According to DFT-PBEsol, ScInGa2N4(010) (C2/m, monoclinic) (6.3 Å film) has an E_vac − E_VBM of 4.4 eV.

According to TASK, ScIn2N3(11-20) (P3m1, trigonal) (7.0 Å film) has an E_vac − E_VBM of 4.5 eV.

At the HISS level, NbMnCoGa(110) (F-43m, cubic) (4.2 Å film) (remark: doubtful) shows an E_vac − E_VBM of 4.4 eV.

According to DFT-r2SCAN, KInTe2(100) (I4/mcm, tetragonal) (8.6 Å film) has an E_vac − E_VBM of 5.7 eV.